Simulation summary

Crystal & System & Functional & Density of electronic states g(E) within roughly 0.2 eV on either side of the Fermi level [states/eV per atom] \\
\hline
NiCuIn$_{4}$ & (101) film, about 7 Å thick ({111} on the underlying cubic axes), with Al for the outermost In & optPBE-vdW & 0.339 \\